DFT results

## ordered In0.5Al0.5Sb (space group Pmn21), neutral In vacancy defect (VIn), calculated in a cell of 32 atoms
GGA-PBEsol results
remark: doubtful
net spin magnetization integrated over the cell: 0.151 μ_B
maximum atom-resolved spin moment: 0.018 μ_B